Computed values

SrZnO2 (strontium zincate) (R-3m), under biaxial strain of -1% in the (10-10) plane by DFT (PBEsol) → lowest optical phonon at the zone centre (negative if imaginary) 118.0 cm⁻¹, mean electronic relative permittivity 3.455, long-wavelength refractive index (mean over directions) 1.859
CaCd3O4 (Pmmm) by DFT (PBEsol) → lowest optical phonon at the zone centre (negative if imaginary) 97.88 cm⁻¹
chalcopyrite cadmium germanium diphosphide (I-42d), (001) in-plane biaxial strain of +1%, no out-of-plane cell relaxation by PET-OMat-S (machine-learned potential) → lowest optical phonon at the zone centre (negative if imaginary) 63.03 cm⁻¹
LaGaAl (P-6m2) by DFT-LDA → lowest optical phonon at the zone centre (negative if imaginary) 79.38 cm⁻¹
InAl5As3P3 (P3m1), under biaxial strain of -2% in the (0001) plane by PET-OMAD-S (machine-learned potential) → lowest optical phonon at the zone centre (negative if imaginary) 33.59 cm⁻¹
CoMnO3 (R3), keeping the CoNbO3 lattice by DFT (PBEsol) → lowest optical phonon at the zone centre (negative if imaginary) 114.4 cm⁻¹
Ti2SnSSe5 (P3m1) by rVV10 → lowest optical phonon at the zone centre (negative if imaginary) 18.30 cm⁻¹
Hf4PtPd (P4/mmm) by DFT (PBEsol) → lowest optical phonon at the zone centre (negative if imaginary) 62.34 cm⁻¹
MoPt4 (I4/m) by DFT (PBEsol) → lowest optical phonon at the zone centre (negative if imaginary) 118.8 cm⁻¹, resistivity from phonons at 300 K (in the basal plane) 23.35 μΩ cm, resistivity from phonons at 300 K (along c) 23.84 μΩ cm, electron-phonon coupling constant λ 0.301, electrons' mean free path at 300 K 5.556 nm
C54 RuAl2 by DFT-LDA → lowest optical phonon at the zone centre (negative if imaginary) 135.5 cm⁻¹
Al2At3 (I41/amd) by DFT-LDA → lowest optical phonon at the zone centre (negative if imaginary) -46.07 cm⁻¹
Ge2TeSe4S2 (C2), under uniaxial strain of -3% in the [010] direction, other dimensions fixed by rVV10 → lowest optical phonon at the zone centre (negative if imaginary) 53.89 cm⁻¹